Calculated properties

Mo5Ti3 (P4/mmm, tetragonal)
functional: GGA-PBEsol
DOS near E_F (about ±0.2 eV): 1.024 states/eV per atom

SnSi8C (R3m, rhombohedral)
functional: GGA-PBEsol
compression modulus: 88 GPa

α-VSr2O4 (I4/mmm, tetragonal), biaxial ε_∥ = +0.75%, (001) plane
functional: PBEsol+DMFT
largest long-lived d-shell local moment in the paramagnetic state: 0.707 Bohr magnetons
maximum instantaneous local moment of a d shell: 1.575 Bohr magnetons
QP mass enhancement: 2.163

AuSbSn (R-3m, rhombohedral)
functional: MVS
DOS near E_F (about ±0.2 eV): 0.358 states/eV per atom